DFT results

Compound; Space group; System; Theory; Bulk modulus [GPa]
LiGa6Al; No. 123; under an applied pressure of 10 GPa; PBEsol; 102
Cd2MgSbBi; No. 36; -; MACE-MPA-0 (machine-learned potential); 34